Crystal & Symmetry & Case & Method & Remark & Result \\
\hline
AsPN2F4 & Cm & O substituting for N (site 1 of 2), 1 in 6 & PBE+D3(BJ) & - & total spin magnetic moment of the cell 1 Bohr magnetons; largest local spin magnetic moment μ$_{spin}$ 0.237 Bohr magnetons \\
Al$_{2}$Sc$_{3}$YN$_{6}$ & P3m1, #156 & $\mathrm{C_{N}}$ (site 5 of 6), 5.56% C & PBE & doubtful & total spin magnetic moment of the cell 0.092 Bohr magnetons; largest local spin magnetic moment μ$_{spin}$ 0.027 Bohr magnetons \\
WMoO6 & - & Ta substituting for W in a sheet, 1 in 4 & PBE & doubtful & total spin magnetic moment of the cell 0.493 Bohr magnetons; largest local spin magnetic moment μ$_{spin}$ 0.218 Bohr magnetons \\
Al$_{2}$SiO$_{5}$ & Cmcm, #63 & neutral $\mathrm{Al_{Si}}$, 48-atom cell & LDA & doubtful: the moment doesn't fit the electron count, so bands are partly filled on this k-mesh & total spin magnetic moment of the cell 0.842 Bohr magnetons; largest local spin magnetic moment μ$_{spin}$ 0.207 Bohr magnetons \\
Pb2CuTeO6 & I4/m & P substituting for O (1-fold site), 1 in 30 & r²SCAN & - & total spin magnetic moment of the cell 6 Bohr magnetons; largest local spin magnetic moment μ$_{spin}$ 0.635 Bohr magnetons \\
Sn$_{2}$GeSiO$_{8}$ & Cmm2, #35 & $\mathrm{Bi_{Sn}}$ (site 2 of 2), 1 in 4 & PBE+D3(BJ) & doubtful & total spin magnetic moment of the cell 0.250 Bohr magnetons; largest local spin magnetic moment μ$_{spin}$ 0.032 Bohr magnetons \\
Ga$_{2}$S$_{2}$Te & I4$_{1}$md, #109 & $\mathrm{Zn_{Ga}}$, 6.25% Zn & PBEsol & doubtful: the moment doesn't fit the electron count, so bands are partly filled on this k-mesh & total spin magnetic moment of the cell 0.501 Bohr magnetons; largest local spin magnetic moment μ$_{spin}$ 0.116 Bohr magnetons \\
Cr$_{2}$LiNaO$_{4}$ & P$\bar{1}$, #2 & neutral $\mathrm{V_{Cr}}$, 32-atom cell & PBE & - & total spin magnetic moment of the cell 2 Bohr magnetons; largest local spin magnetic moment μ$_{spin}$ 2.292 Bohr magnetons \\
CdZnS2 & P3m1 & Au substituting for Cd (site 1 of 2), 25% Au & PBEsol & doubtful & total spin magnetic moment of the cell 0.102 Bohr magnetons; largest local spin magnetic moment μ$_{spin}$ 0.042 Bohr magnetons \\
Mg2GaAl3O8 & R-3m & Ge substituting for Al, 1 in 6 & PBEsol & doubtful & total spin magnetic moment of the cell 0.280 Bohr magnetons; largest local spin magnetic moment μ$_{spin}$ 0.062 Bohr magnetons \\
ordered Al$_{0.25}$In$_{0.75}$P & P$\bar{4}$3m, #215 & neutral $\mathrm{V_{Al}}$, 32-atom cell & PBE & doubtful: the moment doesn't fit the electron count, so bands are partly filled on this k-mesh & total spin magnetic moment of the cell 1.889 Bohr magnetons; largest local spin magnetic moment μ$_{spin}$ 0.123 Bohr magnetons \\
CsCl-type CoSi & - & $\mathrm{Ru_{Co}}$, 1 in 16 & PBE & doubtful & total spin magnetic moment of the cell 8.991 Bohr magnetons \\
ordered Si$_{0.75}$Ge$_{0.25}$O$_{2}$ & C2, #5 & neutral $\mathrm{Li_{i}}$, 24-atom cell & RPBE & - & total spin magnetic moment of the cell 1 Bohr magnetons; largest local spin magnetic moment μ$_{spin}$ 0.216 Bohr magnetons \\
Si2N2O & Cmc21 & P substituting for O, 1 in 6 & PBEsol & - & total spin magnetic moment of the cell 1 Bohr magnetons; largest local spin magnetic moment μ$_{spin}$ 0.342 Bohr magnetons \\
ordered Sn$_{0.2}$Si$_{0.8}$C & P3m1, #156 & neutral $\mathrm{V_{Si}}$ (site 3 of 4), 30-atom cell & PBE & doubtful: the moment doesn't fit the electron count, so bands are partly filled on this k-mesh & total spin magnetic moment of the cell 2.641 Bohr magnetons; largest local spin magnetic moment μ$_{spin}$ 0.348 Bohr magnetons \\
ScInN2 & P3m1 & neutral Sc vacancy (site 2 of 3), 36-atom cell & LDA & doubtful: the moment doesn't fit the electron count, so bands are partly filled on this k-mesh & total spin magnetic moment of the cell 1.422 Bohr magnetons; largest local spin magnetic moment μ$_{spin}$ 0.231 Bohr magnetons \\
InTe & P6$_{3}$/mmc, #194 & $\mathrm{Cd_{In}}$, under -1.2% of biaxial strain in the (0001) plane, 1 in 16 & LDA & doubtful & total spin magnetic moment of the cell 0.407 Bohr magnetons; largest local spin magnetic moment μ$_{spin}$ 0.028 Bohr magnetons \\
wurtzite CdTe & - & $\mathrm{In_{Cd}}$, 1 in 18 & PBE & doubtful & total spin magnetic moment of the cell 0.243 Bohr magnetons; largest local spin magnetic moment μ$_{spin}$ 0.048 Bohr magnetons \\
Al$_{2}$Ga$_{3}$P$_{2}$As$_{3}$ & Imm2, #44 & $\mathrm{Fe_{Ga}}$ (site 2 of 2), 6.67% Fe & PBE & doubtful: the moment doesn't fit the electron count, so bands are partly filled on this k-mesh & total spin magnetic moment of the cell 4.5 Bohr magnetons; largest local spin magnetic moment μ$_{spin}$ 3.196 Bohr magnetons \\
willemite-II Si3N4 & I-43d & neutral N vacancy, 28-atom cell & MS2 & - & total spin magnetic moment of the cell 1 Bohr magnetons; largest local spin magnetic moment μ$_{spin}$ 0.099 Bohr magnetons \\
cubic Na3SbSe4 & I-43m & As substituting for Se, 1 in 16 & PBE & - & total spin magnetic moment of the cell 1 Bohr magnetons; largest local spin magnetic moment μ$_{spin}$ 0.245 Bohr magnetons \\
ordered Mg$_{0.25}$Zn$_{0.75}$O & Pm$\bar{3}$m, #221 & neutral $\mathrm{V_{Zn}}$, 32-atom cell & PBE & doubtful: the moment doesn't fit the electron count, so bands are partly filled on this k-mesh & total spin magnetic moment of the cell 1.898 Bohr magnetons; largest local spin magnetic moment μ$_{spin}$ 0.141 Bohr magnetons \\
Bi$_{2}$Mg$_{2}$Ca & P$\bar{3}$m1, #164 & neutral $\mathrm{Bi_{i}}$, 30-atom cell & HSE06 & doubtful & total spin magnetic moment of the cell 0.500 Bohr magnetons; largest local spin magnetic moment μ$_{spin}$ 0.120 Bohr magnetons \\
Al$_{3}$GaCdZnO$_{8}$ & R3m, #160 & neutral $\mathrm{F_{i}}$, 28-atom cell & r²SCAN & - & total spin magnetic moment of the cell 1 Bohr magnetons; largest local spin magnetic moment μ$_{spin}$ 0.595 Bohr magnetons \\
LaYAl2O6 & R32 & neutral Al vacancy, 40-atom cell & PW91 & - & total spin magnetic moment of the cell 2.994 Bohr magnetons; largest local spin magnetic moment μ$_{spin}$ 0.415 Bohr magnetons \\
3C-SiC & F$\bar{4}$3m, #216 & $\mathrm{Sb_{Si}}$, 1 in 27 & PBEsol & doubtful & total spin magnetic moment of the cell 0.121 Bohr magnetons; largest local spin magnetic moment μ$_{spin}$ 0.002 Bohr magnetons \\
Mg$_{3}$SSe$_{2}$ & Imm2, #44 & $\mathrm{In_{Mg}}$ (next to 1 S and 3 Se), 1 in 15 & PBEsol & doubtful: the moment doesn't fit the electron count, so bands are partly filled on this k-mesh & total spin magnetic moment of the cell 0.747 Bohr magnetons; largest local spin magnetic moment μ$_{spin}$ 0.192 Bohr magnetons \\
InF$_{3}$ & R$\bar{3}$c, #167 & neutral $\mathrm{V_{F}}$, 32-atom cell & revTPSS & doubtful & total spin magnetic moment of the cell 0.481 Bohr magnetons; largest local spin magnetic moment μ$_{spin}$ 0.072 Bohr magnetons \\
Ti$_{2}$HfGeO$_{8}$ & P2/m, #10 & neutral $\mathrm{V_{O}}$ (next to 1 Hf and 2 Ti), 24-atom cell & PBE & - & total spin magnetic moment of the cell 0.001 Bohr magnetons; largest local spin magnetic moment μ$_{spin}$ 0.368 Bohr magnetons \\
Pb$_{4}$S$_{2}$SeTe & R3m, #160 & neutral $\mathrm{V_{S}}$ (site 2 of 2), under -2% of biaxial strain in the (0001) plane, 32-atom cell & PBE & doubtful & total spin magnetic moment of the cell 0.146 Bohr magnetons; largest local spin magnetic moment μ$_{spin}$ 0.013 Bohr magnetons \\
Mg$_{6}$S$_{2}$Se$_{3}$Te & P3m1, #156 & $\mathrm{Cl_{Se}}$ (site 1 of 3), 1 in 12 & WC & doubtful: the moment doesn't fit the electron count, so bands are partly filled on this k-mesh & total spin magnetic moment of the cell 0.556 Bohr magnetons; largest local spin magnetic moment μ$_{spin}$ 0.063 Bohr magnetons \\
Al$_{2}$Ga$_{3}$InN$_{6}$ & P3m1, #156 & $\mathrm{C_{N}}$ (site 4 of 6), 5.56% C & PBE & doubtful & total spin magnetic moment of the cell 0.115 Bohr magnetons; largest local spin magnetic moment μ$_{spin}$ 0.031 Bohr magnetons \\